Calculated properties

formula  case  theory  shortest nonbonded distance from adsorbate O to surface Se [Å]
Si(OEt)4 adsorbed on a free monolayer of WSe2  non-dissociative adsorption, θ = 0.66 nm⁻²  r2SCAN+rVV10  3.31